First-principles data

Q: What does HSE06 give for HfZn3Ga3 (R-3m, no. 166) (remark: without LO-TO splitting)?
A: The top zone-centre optical mode is 231 cm-1.

Q: What does PBEsol give for LaRuPb (P4/nmm) (remark: without LO-TO splitting)?
A: The top zone-centre optical mode is 167 cm-1.

Q: What does Stillinger-Weber (force field) give for Zn3Hg2S4Se (I-4m2, no. 119) (remark: without LO-TO splitting)?
A: The top zone-centre optical mode is 451 cm-1.

Task: estimate the r²SCAN+rVV10 result for Sn2HgS3 (I4/mmm, no. 139) (remark: without LO-TO splitting).
Answer: top zone-centre optical mode 183 cm-1

Task: estimate the PET-OMAD-S (machine-learned potential) result for Au12Zn3Sn (P4/mmm, no. 123) (remark: without LO-TO splitting).
Answer: top zone-centre optical mode 151 cm-1

Q: What does PET-OMat-S (machine-learned potential) give for Y4HfRh5 (P4/mmm, no. 123) (remark: without LO-TO splitting)?
A: The top zone-centre optical mode is 211 cm-1.

Task: estimate the MACE-MPA-0 (machine-learned potential) result for Cr8Ru (I4/mmm, no. 139) (remark: without LO-TO splitting).
Answer: top zone-centre optical mode 293 cm-1

Task: estimate the MACE-MPA-0 (machine-learned potential) result for Li2HSbS4 (P1) (remark: without LO-TO splitting).
Answer: top zone-centre optical mode 2381 cm-1

Q: What does PET-OMat-S (machine-learned potential) give for Mn3Pd3Pt2Ni2 (P4mm, no. 99) (remark: without LO-TO splitting)?
A: The top zone-centre optical mode is 252 cm-1.

Task: estimate the EAM (force field) result for Fe2Co3Cu3 (P-4m2, no. 115) (remark: without LO-TO splitting).
Answer: top zone-centre optical mode 293 cm-1

Q: What does PBEsol give for LiVPtCd (F-43m) (remark: without LO-TO splitting)?
A: The top zone-centre optical mode is 398 cm-1.

Task: estimate the HSE06+D3 result for C4H12Br4CuN2 (C2/c, no. 15) (at a pressure of 9 GPa) (remark: without LO-TO splitting).
Answer: top zone-centre optical mode 3289 cm-1

Q: What does MACE-MPA-0 (machine-learned potential) give for HfZrPt12In2 (I4/mmm, no. 139) (remark: without LO-TO splitting)?
A: The top zone-centre optical mode is 203 cm-1.

Q: What does EAM (force field) give for B2 MoW (Pm-3m) (remark: without LO-TO splitting)?
A: The top zone-centre optical mode is 196 cm-1.

Task: estimate the SevenNet-0 (machine-learned potential) result for MgV4Co5 (P4/mmm, no. 123) (remark: without LO-TO splitting).
Answer: top zone-centre optical mode 297 cm-1

Task: estimate the MACE-MPA-0 (machine-learned potential) result for Cd6SnSSe6 (R3m) (remark: without LO-TO splitting).
Answer: top zone-centre optical mode 208 cm-1

Task: estimate the rVV10 result for AsSI (P-1, no. 2) (remark: without LO-TO splitting).
Answer: top zone-centre optical mode 307 cm-1

Task: estimate the r²SCAN result for Mn2Ti2CSi2 (I4/mmm) (remark: doubtful; without LO-TO splitting).
Answer: top zone-centre optical mode 803 cm-1

Q: What does PET-OMat-S (machine-learned potential) give for CuNi5Al2 (I4/mmm, no. 139) (remark: without LO-TO splitting)?
A: The top zone-centre optical mode is 342 cm-1.

Q: What does SevenNet-0 (machine-learned potential) give for NpAl3 (Pm-3m, no. 221) ([110] axis strained uniaxially by +4.5%) (remark: not the ground state; without LO-TO splitting)?
A: The top zone-centre optical mode is 228 cm-1.

Q: What does SevenNet-l3i5 (machine-learned potential) give for Sr4CaTe5 (R-3m) (remark: without LO-TO splitting)?
A: The top zone-centre optical mode is 171 cm-1.

Task: estimate the PET-OMat-S (machine-learned potential) result for Co4Pt5Zn (P4/mmm) (remark: without LO-TO splitting).
Answer: top zone-centre optical mode 237 cm-1

Q: What does SevenNet-l3i5 (machine-learned potential) give for Ti4Co2LiIn4 (P2/m, no. 10) (remark: without LO-TO splitting)?
A: The top zone-centre optical mode is 450 cm-1.

Task: estimate the PET-OMat-S (machine-learned potential) result for Ta5Cr4Ni (P4/mmm, no. 123) (remark: without LO-TO splitting).
Answer: top zone-centre optical mode 278 cm-1

Task: estimate the MACE-MPA-0 (machine-learned potential) result for Pb2SnTi3O9 (Cmmm, no. 65) (remark: without LO-TO splitting).
Answer: top zone-centre optical mode 719 cm-1

Task: estimate the MACE-MPA-0 (machine-learned potential) result for Sc6CN2 (C2/m, no. 12) (remark: without LO-TO splitting).
Answer: top zone-centre optical mode 492 cm-1

Q: What does PBEsol give for V4WC4P (R-3m, no. 166) (remark: without LO-TO splitting)?
A: The top zone-centre optical mode is 707 cm-1.

Q: What does PET-OMat-S (machine-learned potential) give for Rb2KAg3Sb2 (R-3m, no. 166) (remark: without LO-TO splitting)?
A: The top zone-centre optical mode is 186 cm-1.

Task: estimate the PET-OMAD-S (machine-learned potential) result for In2BAl2N5 (I-4m2, no. 119) (remark: without LO-TO splitting).
Answer: top zone-centre optical mode 894 cm-1

Task: estimate the PBEsol result for SrPd2O6 (P-31m) (remark: doubtful: two programs disagree under PBEsol; without LO-TO splitting).
Answer: top zone-centre optical mode 611 cm-1

Q: What does MACE-MPA-0 (machine-learned potential) give for Zr2V2S7Se (Cm, no. 8) (remark: without LO-TO splitting)?
A: The top zone-centre optical mode is 347 cm-1.

Q: What does LDA give for CuBiO2 (Pma2) (remark: without LO-TO splitting)?
A: The top zone-centre optical mode is 534 cm-1.